First-principles data

the ligand-exchange pathway from Sc(C$_2$H$_5$)Br$_2$ + Zn(C$_2$H$_5$)$_2$ to Sc(C$_2$H$_5$)$_2$Br + Zn(C$_2$H$_5$)Br in the gas phase was studied in ωB97X-D3(BJ), where its entropy of reaction at 298 K and 1 bar equals -4.7 J/(mol K) and its reaction zero-point energy change ΔE$_{ZPE}$ equals -3.6 kJ mol⁻¹.
Within ωB97X-D3(BJ), the gas-phase abstraction channel Cu(iPr-amd) + CH$_3$ → Cu(CH$_3$CH(CH$_3$)NC(CH$_3$)NC(CH$_3$)CH$_3$) + CH$_4$ (iPr-amd: N,N'-diisopropylacetamidinate) is found to have an entropy of reaction at 298 K and 1 bar of -6.7 J/(mol K).
Within ωB97X-D3(BJ), the ligand-exchange pathway from ZrF$_4$ + TiCl$_4$ to ZrClF$_3$ + TiCl$_3$F in the gas phase is found to have an entropy of reaction at 298 K and 1 bar of 23.8 J/(mol K) and a reaction zero-point energy change ΔE$_{ZPE}$ of 0.5 kJ mol⁻¹.
the gas-phase reaction Ni(PF3)3 → Ni(PF3)2 + PF3 was studied in PBE0-D3(BJ) (remark: this method missed its lab check), where its reaction entropy at 298 K and 1 bar equals 167 J/(mol K).